{"formula": "Co5Ge2Si3", "sg": "P4/mmm", "case": "biaxially strained by +1.5% in the (001) plane", "xc": "GGA-PBEsol", "strain component in the direction normal to (001) [%]": -2.083}
{"formula": "chalcopyrite AgInSe2", "sg": "I-42d", "case": "biaxially strained by -1% in the (001) plane", "xc": "GGA-PBEsol", "strain component in the direction normal to (001) [%]": 1.488}
{"formula": "AgO4I", "sg": "I-42m", "case": "biaxially strained by -2% in the (001) plane", "xc": "PBE+D3(BJ)", "strain component in the direction normal to (001) [%]": 2.603}
{"formula": "HfZrGe2O8", "sg": "P422", "case": "biaxially strained by +2.4% in the (001) plane", "xc": "GGA-PBEsol", "strain component in the direction normal to (001) [%]": -1.454}
{"formula": "Hf2ZrNbO8", "sg": "P-4m2", "case": "biaxially strained by -1.2% in the (001) plane", "xc": "GGA-PBEsol", "strain component in the direction normal to (001) [%]": 0.597}
{"formula": "NaKNiF4", "sg": "I4mm", "case": "biaxially strained by -2.4% in the (001) plane", "xc": "GGA-PBEsol", "strain component in the direction normal to (001) [%]": 1.528}
{"formula": "KCdSb", "sg": "P4/nmm", "case": "biaxially strained by -2% in the (001) plane", "xc": "GGA-PBEsol", "strain component in the direction normal to (001) [%]": 1.581}
{"formula": "anatase TiO2", "sg": "I41/amd", "case": "+2.4% biaxial strain in the (001) plane", "xc": "GGA-PBE", "strain component in the direction normal to (001) [%]": -3.158}